crystal & system & theory & remark & result \\
\hline
hydroxylated α-Al2O3(0001), with 15.3 bridging OH per nm² & reaction CoCp(CO)2 → Co(C5H5)(CO)* + CO (neutral ligand's displacement), 1.37 nm² cell & r²SCAN+rVV10 & - & length of the newly formed Co-O bond in the product 2.04 Å \\
pristine Ta(110) surface & reaction F* + SiF3* → SiF4 (ligand's removal by a reducing agent's fragment; following SiF4 → SiF3* + F*; the grafted Si is bonded to three Ta of the surface), A = 1.23 nm² per surface cell & rev-vdW-DF2//r²SCAN+rVV10 & not checked against measurements; its electronic state is in doubt; other bonds change too & energy of reaction to the separated products 1.81 eV; reaction energy to the adsorbed products, before desorption 0.08 eV; E_des of the gaseous product 1.73 eV \\
aqueous-phase scission of the silicon–oxygen bond in Si(OH)3-OSi(OSiH3)3 (a molecular model for SiO2) by H3PO4 & associative pathway, 3 additional explicit waters, etchant concentration 1 mol/L & r²SCAN-D4/SMD//B3LYP-D4 & this method missed its lab check & Gibbs free energy barrier at 25 °C (largest rise from the reactants or any preceding minimum) 66.4 kJ mol⁻¹; log10 of the pseudo-first-order Eyring rate constant per bond in s⁻¹ at 25 °C and 1 mol/L etchant 1.2 \\
SiMe3Cl adsorbed on Si(111), with one F on each top Si atom & molecular adsorbate, areal density 0.87 nm⁻² & r²SCAN+rVV10 & not checked against measurements; an idealized termination & energy of adsorption, negative when adsorption is favorable -0.27 eV \\
Ti substituting for Co at the Σ5 (310)[001] symmetric tilt grain boundary in fluorite CoSi2 & 1.12 solute atoms per nm² & r²SCAN + Landauer transport & this method missed its lab check on pure metals' clean boundaries; a lower structure may exist; a lower, rearranged form isn't counted; may not be converged & ΔRA relative to the clean boundary 0.18 fΩ m²; resistance-area product 2.53 fΩ m²; mean electron reflectivity 66.8 %; Landauer conductance per unit area 0.2639 ×10¹⁵ S/m² \\
reaction Ru(acac)2(CO)2* → Ru(CH3C(O)CC(CH3)O)(acac)(CO)2* + H* on Al-terminated RuAl(100) precovered with 4.3 C2H5 per nm² & 1.61 nm² cell, acac: acetylacetonate & harmonic transition-state theory on optB88-vdW//rev-vdW-DF2 & the same calculation in rev-vdW-DF2 missed its lab check on clean surfaces' barriers; any barrier to entering the layer is left out; may be too fast, as any rise to the separated fragments isn't counted & log10(s_r) at 300 °C, with s_r the reactive sticking coefficient without blocking by the layer 0.0 \\
hydroxylated m-ZrO2(-111) slab with 4.5 bridge-bonded OH per nm² of surface & surface Zr atom (bonded to 6 O, and to Cl of the adsorbate; 1.5 Å below the adsorbate-free surface's top heavy atom; one of 2 alike) beside intact adsorbed HfCp2Cl2, adsorbate coverage of 0.75 per nm² & HSE06 ΔSCF on r²SCAN+rVV10 geometries & its lab check passed, but had no case like this; partly dissociated, with a bond stretched by over 18%; its calibration, in a metal, may not carry over; at best metastable, as a reacted form is lower; a bond of the surface opens; less sure for a transition metal in a compound & Zr 3d5/2 core-level binding energy (CLBE, from the surface's pre-adsorption vacuum level, aligned to one measured peak) 186.22 eV \\
freestanding (100)-oriented ZrO2 thin film 6 cation layers thick, cut from the ferroelectric orthorhombic Pca2_1 phase & polar axis: c, supercell: 1×2 (51 Å²), surfaces: bare, defects per supercell: 2 Ga_Zr + 1 V_O, dopant position: second cation layer & r²SCAN+rVV10 & not checked against measurements; includes the doped film's leaving its phase & average effective coordination number of Ga 3.95; ⟨d_bond⟩ of Ga 1.860 Å; average Bader charge of Ga 1.92 e; nearest-neighbor Ga–Ga distance 4.81 Å; closest Ga-to-O-vacancy distance 2.46 Å; mean change in the vectors of bonds distant from the dopant sites 0.39 Å \\
•N≡Ga3 dangling bond with an added Cl, near the interface of Si3N4 on polar-face Al0.25Ga0.75N & 1.0 Å inside Al0.25Ga0.75N from interface 2, Si3N4/Al0.25Ga0.75N on the (000-1) N face & HSE06 & one site in one model; the passivant doesn't stay bonded at the defect; the defect moves or rebonds away from this site & net spin polarization N↑ − N↓ in charge state -1 1 Bohr magnetons; shortest bond distance from the Cl atom, to a neighbouring Si, charge state -1 2.284 Å; atomic charge of Cl in the intrinsic atomic orbital basis, charge state -1 -0.19 e; largest atomic Hirshfeld spin population, on N, charge state -1 0.60 Bohr magnetons \\
reaction SiH2Cl2* → SiH2Cl* + Cl* on Si-terminated MnP-type RhSi(011) (axes b < a < c) precovered with 4.4 CH2CHCH2 per nm² & in-plane cell area 1.58 nm² & rev-vdW-DF2 & this method missed its lab check on clean surfaces' barriers; the layer rearranges into a higher form than its reference, and a lower one may exist; the barrier may be too high, as the path starts above the reactants' lowest state & reverse activation energy relative to the separately adsorbed products 2.49 eV \\
hydroxylated α-cristobalite SiO2(101) (single silanols, 4.9 OH/nm²) & band of the Si-O stretch of OH bonded to Si (mixed with the bend of OH bonded to Si; motion of the slab's own bonds; the lower in wavenumber of 2 such; 2 modes per cell) at the reacting site after the step Ru(chd)(CO)3 → Ru(chd)(CO)2* + CO (chd = 1,3-cyclohexadiene), in-plane cell area of 1.6 nm² & rev-vdW-DF2 & such values missed their lab check in r2SCAN+rVV10; the product may have lower forms & mean harmonic wavenumber weighted by IR intensity 898 cm^-1 \\
near-interface hydrogen interstitial in a-Al2O3/bixbyite-In2O3(001) & host a-Al2O3, depth from interface 1: 1.2 Å, bonded neighbors: 1 O at q = +1, 2 In at q = -1 & r2SCAN & one site in one model; shallow levels aren't counted & charge state q of lowest formation energy for E_F from VBM to CBM of bixbyite In2O3 1 e \\
amorphous In-Ga-Zn-O (In:Ga:Zn = 1:4:1) & O atom (bonded to 2 Ga and 1 Zn; 3.33 Å from the defect) at an O vacancy (charge +2; the missing O was bonded to 3 Ga; nearest metals Ga at 2.3 Å, Ga at 2.3 Å, Ga at 2.9 Å, Zn at 3.0 Å and Ga at 3.0 Å) & LAK on r²SCAN geometries & such values missed their lab check; a learned potential made the glass; includes a lasting rearrangement of the glass & electric quadrupole coupling constant C_Q of the O-17 nucleus 6.25 MHz \\
GaN (P63mc) with Cl on 1.39% of the N sites (6.1×10²⁰ cm⁻³) & periodic array of neutral dopants, at the undoped r2SCAN lattice, no spin-orbit coupling & LAK on r²SCAN geometries & not checked against measurements & calculated undoped band-gap energy E_g0 2.699 eV \\
diffusion of the pair of substitutional Ge and a vacancy on Al sites along the Σ5 (310)[001] symmetric tilt grain boundary in CsCl-type IrAl & - & PBEsol & not checked against measurements & defect segregation energy with respect to bulk IrAl (negative = bound) -0.59 eV \\
bare In0.5Ga0.5As(110) & etch step *Ga + *AsH2 + HCl(g) → *Ga-Cl + AsH3(g) (HCl turning AsH2 into AsH3, with its Cl going to Ga; once the site has reacted with 2 HCl), 1.46 nm² cell & HSE06-D3(BJ)//r²SCAN+rVV10 & not checked against measurements; a better way to the gas may need less; includes a rearrangement after desorption; the alloy is an ordered stand-in & desorption energy of the gas-phase product -0.26 eV \\